Simulation summary

1. Cs3RbSn4Bi2Sb2 in Pm, #6, 2 + 2 superlattice: r²SCAN mean interatomic distance between bismuth and its 3 nearest neighbouring atoms 3.002 Å, mean interatomic distance between antimony and its 3 nearest neighbouring atoms 2.962 Å